Simulation summary

We ran r²SCAN+SOC on La2Co3Ni (R-3m) and found that its orbital moments (spins along c, La) is -0.010 μB. When Ti$_{2}$Mn (I4/mcm) is calculated with r²SCAN+SOC, the orbital moments (spins along c, Ti) is -0.016 μB, the orbital moments (spins along c, Mn) is 0.008 μB, the orbital moments (spins along a, Ti) is -0.015 μB and the orbital moments (spins along a, Mn) is 0.008 μB. We ran r²SCAN+SOC on LaMn$_{2}$Al$_{2}$C (P4/mmm) and found that its orbital moments (spins along c, Mn) is 0.004 μB, its orbital moments (spins along c, Al) is -0.005 μB, its orbital moments (spins along a, Mn) is 0.011 μB and its orbital moments (spins along a, Al) is -0.001 μB. When Fe$_{3}$Pd (P4/mmm) is calculated with r²SCAN+SOC, the orbital moments (spins along c, Pd) is 0.040 μB and the orbital moments (spins along [1 −1 0], Pd) is 0.043 μB. We ran r²SCAN+SOC on Co$_{2}$RuIr$_{2}$ (C2/m) and found that its orbital moments (spins along b, Ir) is -0.012 μB, its orbital moments (spins along [0.19 0 1], Co) is 0.061 μB and its orbital moments (spins along [0.19 0 1], Ir) is -0.007 μB. When VRhGe (Pnma) is calculated with r²SCAN+SOC, the orbital moments (spins along c, V) is -0.004 μB. We ran r²SCAN+SOC on Pt$_{2}$CrS$_{6}$ (C2/m) and found that its orbital moments (spins along [1 0 0.21], Cr) is -0.031 μB and its orbital moments (spins along [0.23 0 1], Cr) is -0.018 μB. We ran r²SCAN+SOC on ZrTi$_{2}$Co$_{9}$ (R-3m) and found that its orbital moments (spins along c, Zr) is -0.024 μB, its orbital moments (spins along c, Ti) is -0.030 μB, its orbital moments (spins along a, Zr) is -0.025 μB and its orbital moments (spins along a, Ti) is -0.034 μB. We ran r²SCAN+SOC on Hf$_{4}$FeCu (P4/mmm) and found that its orbital moments (spins along c, Fe) is 0.007 μB and its orbital moments (spins along a, Fe) is 0.019 μB. When Mn$_{2}$Pt$_{8}$P (P4/mmm) is calculated with r²SCAN+SOC, the orbital moments (spins along c, Mn) is 0.022 μB, the orbital moments (spins along a, Mn) is 0.025 μB and the orbital moments (spins along a, P) is -0.004 μB. We ran r²SCAN+SOC on ScTi$_{2}$Pd$_{3}$ (Cmmm) and found that its orbital moments (spins along b, Sc) is 0.005 μB. We ran r²SCAN+SOC on FePd$_{2}$Ag (R3m) and found that its orbital moments (spins along c, Fe) is 0.077 μB and its orbital moments (spins along a, Fe) is 0.049 μB. When Mn2CoSi (I4/mmm) is calculated with r²SCAN+SOC, the orbital moments (spins along a, Co) is 0.038 μB. When V$_{2}$CoPt (P4/mmm) is calculated with r²SCAN+SOC, the orbital moments (spins along c, Co) is 0.031 μB, the orbital moments (spins along c, Pt) is 0.016 μB and the orbital moments (spins along a, Pt) is 0.012 μB. We ran r²SCAN+SOC on Fe$_{3}$Ir (Immm) and found that its orbital moments (spins along c, Ir) is 0.080 μB and its orbital moments (spins along b, Ir) is 0.092 μB. We ran r²SCAN+SOC on FeNi$_{4}$Ir (Cmmm) and found that its orbital moments (spins along a, Fe) is 0.074 μB, its orbital moments (spins along a, Ir) is 0.090 μB, its orbital moments (spins along c, Fe) is 0.068 μB and its orbital moments (spins along c, Ir) is 0.108 μB.